Simulation summary

Compound; Case; Functional; Remark; Result
amorphous GaZnO_x (Ga/Zn = 5/1); "O atom (bonded to 3 Ga; 3.32 Å from the defect) at an O vacancy (charge 0; the missing O was bonded to 3 Ga; nearest metals Ga at 1.5 Å, Ga at 1.5 Å, Ga at 2.0 Å, Ga at 3.2 Å and Zn at 3.3 Å)"; HSE06 on r2SCAN geometries; "such values missed their lab check; a learned potential made the glass"; quadrupole coupling C_Q of ¹⁷O 6.45 MHz
amorphous form of In2O3; "O atom (bonded to 4 In; 3.06 Å from the defect) at an O vacancy holding two H (charge +2; as one H on metal and a hydroxyl; the missing O was bonded to 4 In; nearest metals In at 2.0 Å, In at 2.3 Å, In at 2.4 Å, In at 2.9 Å and In at 4.0 Å)"; DFT (r2SCAN); "such values missed their lab check; a learned potential made the glass; the sign means little, as η is near 1"; "quadrupole coupling C_Q of ¹⁷O -3.08 MHz; field-gradient asymmetry η 0.99"
amorphous InZnO_x (In/Zn = 2/1); "O atom (bonded to 3 In; 3.09 Å from the defect) at interstitial H (charge +1; as a hydroxyl; nearest metals In at 2.6 Å, In at 2.6 Å, In at 2.9 Å, In at 3.4 Å and In at 3.5 Å)"; HSE06 on r2SCAN geometries; "such values missed their lab check; a learned potential made the glass; the sign means little, as η is near 1"; quadrupole coupling C_Q of ¹⁷O -2.09 MHz
amorphous phase of In-Ga-Zn-O with 4:1:1 cation stoichiometry; "O atom (of a hydroxyl; neighbours Ga at 2.21 Å (which has 5 O), In at 2.22 Å (5 O), In at 2.32 Å (5 O); H at 0.979 Å; 0.98 Å from the defect) at an O vacancy holding two H (charge +2; as one H on metal and a hydroxyl; the missing O was bonded to 3 In; nearest metals In at 2.1 Å, In at 2.1 Å, In at 2.2 Å, In at 3.0 Å and In at 3.5 Å)"; HSE06 on r2SCAN geometries; "such values missed their lab check; a learned potential made the glass; the structure isn't a minimum in HSE06"; "quadrupole coupling C_Q of ¹⁷O -5.30 MHz; field-gradient asymmetry η 0.64"
amorphous GaZnO_x (Ga/Zn = 1/5); "O atom (bonded to 4 Zn; 3.36 Å from the defect) at an O vacancy holding two H (charge 0; as two H on metals; the missing O was bonded to 1 Ga and 3 Zn; nearest metals Ga at 1.8 Å, Zn at 2.0 Å, Zn at 2.7 Å, Zn at 2.8 Å and Zn at 3.1 Å)"; LAK on r2SCAN geometries; "such values missed their lab check; a learned potential made the glass; the sign means little, as η is near 1"; quadrupole coupling C_Q of ¹⁷O 1.61 MHz
amorphous Ga-Zn oxide (Ga:Zn = 2:1); "O atom (bonded to 2 Ga and 1 Zn; 3.63 Å from the defect) at an O vacancy holding two H (charge +2; as one H on metal and a hydroxyl; the missing O was bonded to 2 Ga and 1 Zn; nearest metals Ga at 1.7 Å, Zn at 2.0 Å, Ga at 2.5 Å, Zn at 2.9 Å and Ga at 3.1 Å)"; LAK on r2SCAN geometries; "such values missed their lab check; a learned potential made the glass; includes a lasting rearrangement of the glass"; quadrupole coupling C_Q of ¹⁷O 5.67 MHz
amorphous phase of In-Ga-Zn-O with 10:1:1 cation stoichiometry; "O atom (bonded to 3 In and 1 Zn; 3.64 Å from the defect) at an O vacancy (charge +2; the missing O was bonded to 3 In; nearest metals In at 1.8 Å, In at 2.4 Å, In at 2.5 Å, In at 3.2 Å and In at 3.3 Å)"; DFT (r2SCAN); "such values missed their lab check; a learned potential made the glass"; "quadrupole coupling C_Q of ¹⁷O 3.36 MHz; field-gradient asymmetry η 0.64"
amorphous phase of In-Ga-Zn-O with 1:3:2 cation stoichiometry; "O atom (bonded to 3 Ga; 3.49 Å from the defect) at interstitial H (charge +1; as a hydroxyl; nearest metals Ga at 2.3 Å, Zn at 2.4 Å, Zn at 2.4 Å, Ga at 2.7 Å and Zn at 2.7 Å)"; HSE06 on r2SCAN geometries; "such values missed their lab check; a learned potential made the glass"; quadrupole coupling C_Q of ¹⁷O 5.91 MHz
amorphous In-Ga-Zn oxide (In:Ga:Zn = 2:1:2); O atom (bonded to 2 Ga and 1 Zn at 1.84 to 1.98 Å), defect-free, quenched sample 7; r2SCAN with semicore states; "such values missed their lab check; a learned potential made the glass"; quadrupole coupling C_Q of ¹⁷O 3.99 MHz
amorphous InGaZnO4 of low density (5.53 g/cm³); "O atom (bonded to 1 In and 2 Ga; 3.48 Å from the defect) at interstitial H (charge +1; as a hydroxyl; nearest metals In at 2.5 Å, In at 2.6 Å, Ga at 2.9 Å, In at 3.2 Å and In at 3.5 Å)"; DFT (r2SCAN); "such values missed their lab check; a learned potential made the glass"; "quadrupole coupling C_Q of ¹⁷O 5.60 MHz; field-gradient asymmetry η 0.56"
amorphous Ga2O3; "O atom (bonded to 3 Ga; 2.56 Å from the defect) at an O vacancy holding two H (charge +2; as one H on metal and a hydroxyl; the missing O was bonded to 3 Ga; nearest metals Ga at 1.9 Å, Ga at 2.3 Å, Ga at 2.5 Å, Ga at 2.7 Å and Ga at 2.9 Å)"; DFT (r2SCAN); "such values missed their lab check; a learned potential made the glass"; "quadrupole coupling C_Q of ¹⁷O 5.18 MHz; field-gradient asymmetry η 0.41"
amorphous phase of In-Ga-Zn-O with 3:2:1 cation stoichiometry; "O atom (bonded to 2 In and 1 Ga; 3.13 Å from the defect) at an O vacancy holding one H (charge +1; as H on metal; the missing O was bonded to 2 In and 1 Ga; nearest metals In at 1.9 Å, In at 2.1 Å, Ga at 2.7 Å, Ga at 3.1 Å and Ga at 3.4 Å)"; DFT (r2SCAN); "such values missed their lab check; a learned potential made the glass"; "quadrupole coupling C_Q of ¹⁷O 3.69 MHz; field-gradient asymmetry η 0.52"
amorphous InGaO_x (In/Ga = 1/2); "O atom (bonded to 1 In and 2 Ga; 2.80 Å from the defect) at an O vacancy (charge +2; the missing O was bonded to 1 In and 2 Ga; nearest metals Ga at 1.8 Å, In at 2.1 Å, Ga at 2.6 Å, Ga at 3.2 Å and In at 3.3 Å)"; LAK on r2SCAN geometries; "such values missed their lab check; a learned potential made the glass; includes a lasting rearrangement of the glass"; quadrupole coupling C_Q of ¹⁷O 5.12 MHz
amorphous In-Ga-Zn oxide (In:Ga:Zn = 2:3:1); O atom (bonded to 3 In at 2.05 to 2.11 Å), defect-free, quenched sample 7; LAK on r2SCAN geometries; "such values missed their lab check; a learned potential made the glass"; quadrupole coupling C_Q of ¹⁷O 3.78 MHz
amorphous phase of In-Ga-Zn-O with 3:1:1 cation stoichiometry; O atom (bonded to 3 In and 1 Ga at 2.08 to 2.41 Å), pristine, quenched model 7; LAK on r2SCAN geometries; "such values missed their lab check; a learned potential made the glass"; quadrupole coupling C_Q of ¹⁷O 1.00 MHz
amorphous phase of In-Ga-Zn-O with 1:3:6 cation stoichiometry; "O atom (neighbours Ga at 1.96 Å (which has 4 O), Ga at 1.98 Å (4 O), Zn at 1.98 Å (4 O), Zn at 2.24 Å (4 O); 2.81 Å from the defect) at an O vacancy (charge +2; the missing O was bonded to 2 Ga and 2 Zn; nearest metals Zn at 2.1 Å, Ga at 2.5 Å, Zn at 2.5 Å, Ga at 3.3 Å and Ga at 3.3 Å)"; HSE06 on r2SCAN geometries; "such values missed their lab check; a learned potential made the glass; includes a lasting rearrangement of the glass"; "quadrupole coupling C_Q of ¹⁷O 3.47 MHz; field-gradient asymmetry η 0.60"
amorphous InZnO_x (In/Zn = 1/1); "O atom (bonded to 3 In and 1 Zn; 3.08 Å from the defect) at interstitial H (charge -1; as a hydroxyl; nearest metals Zn at 2.3 Å, In at 2.5 Å, Zn at 2.5 Å, Zn at 2.7 Å and In at 3.0 Å)"; HSE06 on r2SCAN geometries; "such values missed their lab check; a learned potential made the glass; it may ionize in a larger cell; metals trap two of the electrons, and in HSE06 such forms are almost never as stable as charge +1; includes a lasting rearrangement of the glass"; quadrupole coupling C_Q of ¹⁷O 1.67 MHz
amorphous GaZnO_x (Ga/Zn = 1/1); "O atom (bonded to 2 Ga and 1 Zn; 2.86 Å from the defect) at interstitial H (charge +1; as a hydroxyl; nearest metals Ga at 2.4 Å, Zn at 2.4 Å, Ga at 3.0 Å, Zn at 3.1 Å and Zn at 3.5 Å)"; DFT (r2SCAN); "such values missed their lab check; a learned potential made the glass"; "quadrupole coupling C_Q of ¹⁷O -4.03 MHz; field-gradient asymmetry η 0.88"
amorphous InGaO_x (In/Ga = 1/5); "O atom (bonded to 1 In and 2 Ga; 3.08 Å from the defect) at an O vacancy (charge +2; the missing O was bonded to 4 Ga; nearest metals Ga at 2.1 Å, Ga at 2.3 Å, Ga at 2.4 Å, Ga at 2.7 Å and Ga at 3.1 Å)"; LAK on r2SCAN geometries; "such values missed their lab check; a learned potential made the glass; includes a lasting rearrangement of the glass"; quadrupole coupling C_Q of ¹⁷O 4.91 MHz
amorphous phase of In-Ga-Zn-O with 5:1:6 cation stoichiometry; O atom (bonded to 2 In and 2 Zn at 1.97 to 2.19 Å), pristine, quenched model 6; LAK on r2SCAN geometries; "such values missed their lab check; a learned potential made the glass; the sign means little, as η is near 1"; quadrupole coupling C_Q of ¹⁷O -2.33 MHz
amorphous In-Ga-Zn oxide (In:Ga:Zn = 1:4:1); "O atom (bonded to 1 In, 2 Ga and 1 Zn; 2.65 Å from the defect) at interstitial H (charge -1; as a hydroxyl; nearest metals Ga at 2.5 Å, In at 2.7 Å, In at 2.8 Å, In at 3.2 Å and Ga at 3.2 Å)"; DFT (r2SCAN); "such values missed their lab check; a learned potential made the glass; metals trap two of the electrons, and in HSE06 such forms are almost never as stable as charge +1"; "quadrupole coupling C_Q of ¹⁷O -3.24 MHz; field-gradient asymmetry η 0.40"
amorphous InGaO_x (In/Ga = 2/1); "O atom (bonded to 3 In; 2.90 Å from the defect) at an O vacancy holding one H (charge +1; as H on metal; the missing O was bonded to 2 In and 1 Ga; nearest metals Ga at 1.9 Å, In at 2.3 Å, In at 2.6 Å, In at 3.2 Å and In at 3.4 Å)"; HSE06 on r2SCAN geometries; "such values missed their lab check; a learned potential made the glass"; quadrupole coupling C_Q of ¹⁷O 4.43 MHz
amorphous In-Ga-Zn oxide (In:Ga:Zn = 5:1:3); "O atom (bonded to 3 In; to 3 In and 1 Zn without the defect; 1.77 Å from the defect) at an O vacancy (charge +2; the missing O was bonded to 3 In and 1 Zn; nearest metals Zn at 2.1 Å, In at 2.5 Å, In at 2.6 Å, In at 2.8 Å and Zn at 3.1 Å)"; DFT (r2SCAN); "such values missed their lab check; a learned potential made the glass; includes a lasting rearrangement of the glass"; "quadrupole coupling C_Q of ¹⁷O 4.86 MHz; field-gradient asymmetry η 0.04"
amorphous InGaO_x (In/Ga = 3/1); "O atom (bonded to 3 In and 1 Ga; to 2 In and 1 Ga without the defect; 3.60 Å from the defect) at an O vacancy with one H 2.3 Å away (charge -1; as H on metal; the missing O was bonded to 4 In; the metals nearest to the vacant site are Ga at 1.6 Å, In at 2.2 Å, In at 2.3 Å, In at 2.6 Å and In at 3.7 Å)"; DFT (r2SCAN); "such values missed their lab check; a learned potential made the glass; it may ionize in a larger cell; metals trap two of the electrons, and in HSE06 such forms are almost never as stable as charge +1"; "quadrupole coupling C_Q of ¹⁷O -2.31 MHz; field-gradient asymmetry η 0.78"